GeBrCl [P3m1] by the Bethe-Salpeter equation (on r2SCAN's bands) -> S1 exciton binding energy (BSE) 0.244 eV, singlet–triplet energy gap ΔEST 303.7 meV
K2RhCl5·H2O [Pnma] by the Bethe-Salpeter equation (on r2SCAN's bands) -> S1 exciton binding energy (BSE) 2.016 eV, energy of the first non-dark singlet exciton relative to the lowest singlet 1631 meV, singlet–triplet energy gap ΔEST 455.8 meV
NbOCl2 [C2] by the Bethe-Salpeter equation (on r2SCAN's bands) -> S1 exciton binding energy (BSE) 0.851 eV, singlet–triplet energy gap ΔEST 301.1 meV
BOF [Pca21], gap: G0W0 by the Bethe-Salpeter equation (on r2SCAN's bands) -> S1 exciton binding energy (BSE) 1.571 eV, energy of the first non-dark singlet exciton relative to the lowest singlet 0.000 meV, singlet–triplet energy gap ΔEST 414.6 meV
K3Nb3O6(BO3)2 [P-62m] by the Bethe-Salpeter equation (on r2SCAN's bands) -> S1 exciton binding energy (BSE) 0.347 eV, energy of the first non-dark singlet exciton relative to the lowest singlet 0.000 meV, singlet–triplet energy gap ΔEST 4.9 meV
GeNH [P-43m] by the Bethe-Salpeter equation (on r2SCAN's bands) -> S1 exciton binding energy (BSE) 0.651 eV, E(first bright exciton) − E(S1) 167 meV, first bright exciton's total oscillator strength 0.15 per nm³, singlet–triplet energy gap ΔEST 278.7 meV
KSnF3 (potassium tin fluoride) [Pmmn] by the Bethe-Salpeter equation (on r2SCAN's bands) -> S1 exciton binding energy (BSE) 1.478 eV, E(first bright exciton) − E(S1) 0.000 meV, energy of the first non-dark singlet exciton relative to the lowest singlet 0.000 meV, first bright exciton's total oscillator strength 4.31 per nm³, lowest bright exciton oscillator strength for optimally polarised light 12.9 per nm³, singlet–triplet energy gap ΔEST 1052.2 meV
Li6Mg5In4Cl20 (lithium magnesium indium chloride) [P21/c] by the Bethe-Salpeter equation (on r2SCAN's bands) -> S1 exciton binding energy (BSE) 0.483 eV, E(first bright exciton) − E(S1) 0.000 meV, energy of the first non-dark singlet exciton relative to the lowest singlet 0.000 meV
Hg3SiO2F6 [P-3m1] by the Bethe-Salpeter equation (on r2SCAN's bands) -> S1 exciton binding energy (BSE) 0.915 eV, E(first bright exciton) − E(S1) 820 meV, singlet–triplet energy gap ΔEST 395.7 meV
Rb6OTe2 [P-31m] by the Bethe-Salpeter equation (on r2SCAN's bands) -> S1 exciton binding energy (BSE) 0.486 eV, E(first bright exciton) − E(S1) 0.000 meV, first bright exciton's total oscillator strength 0.40 per nm³, lowest bright exciton oscillator strength for optimally polarised light 1.2 per nm³
Cs3Ta3O6(BO3)2 [P31m] by the Bethe-Salpeter equation (on r2SCAN's bands) -> S1 exciton binding energy (BSE) 0.402 eV, energy of the first non-dark singlet exciton relative to the lowest singlet 0.000 meV, singlet–triplet energy gap ΔEST 7.4 meV
Rb7Au3W2O8 (rubidium gold tungsten oxide) [P-3m1] by the Bethe-Salpeter equation (on r2SCAN's bands) -> S1 exciton binding energy (BSE) 0.671 eV, E(first bright exciton) − E(S1) 0.000 meV, energy of the first non-dark singlet exciton relative to the lowest singlet 0.000 meV, first bright exciton's total oscillator strength 0.28 per nm³, lowest bright exciton oscillator strength for optimally polarised light 0.4 per nm³, singlet–triplet energy gap ΔEST 411.0 meV
K4HfTiO6 (potassium hafnium titanium oxide) [Cm], gap: HSE06 by the Bethe-Salpeter equation (on r2SCAN's bands) -> S1 exciton binding energy (BSE) 1.854 eV, E(first bright exciton) − E(S1) 0.000 meV, energy of the first non-dark singlet exciton relative to the lowest singlet 0.000 meV, first bright exciton's total oscillator strength 0.10 per nm³, lowest bright exciton oscillator strength for optimally polarised light 0.2 per nm³, singlet–triplet energy gap ΔEST 90.6 meV
KLiBaH4 (potassium lithium barium hydride) [I4mm] by the Bethe-Salpeter equation (on r2SCAN's bands) -> S1 exciton binding energy (BSE) 0.646 eV, singlet–triplet energy gap ΔEST 300.4 meV
PSCl [Ama2] by the Bethe-Salpeter equation (on r2SCAN's bands) -> S1 exciton binding energy (BSE) 0.710 eV, E(first bright exciton) − E(S1) 0.000 meV, first bright exciton's total oscillator strength 2.07 per nm³, lowest bright exciton oscillator strength for optimally polarised light 6.2 per nm³, singlet–triplet energy gap ΔEST 528.8 meV
HgVAsO6 [P3] by the Bethe-Salpeter equation (on r2SCAN's bands) -> S1 exciton binding energy (BSE) 0.271 eV, E(first bright exciton) − E(S1) 0.000 meV, first bright exciton's total oscillator strength 0.39 per nm³, singlet–triplet energy gap ΔEST 60.2 meV